Calculated properties

Q: What does r2SCAN+rVV10 give for the neutral v_Si defect in La5Si2P2 (Cmce) (Si-rich)?
A: The formation energy is 2.75 eV.

Q: What does r²SCAN give for a neutral Y vacancy in YTa3N6 (P21/m) (Y-rich)?
A: The formation energy is 7.81 eV.

Q: What does r2SCAN+rVV10 give for the neutral v_Sb defect in indium aluminum antimonide (In7AlSb8) (F-43m) (site 16e at 0.88 0.88 0.88, Sb-rich)?
A: The formation energy is 2.67 eV.

Task: estimate the r²SCAN result for the neutral v_O defect in cubic antiperovskite Ca3GeO (Pm-3m) (O-rich).
Answer: formation energy 7.38 eV